Computed values

Calculations on PdC (P1) with r²SCAN+rVV10 yield a cell volume per atom of 12.1 A^3/atom.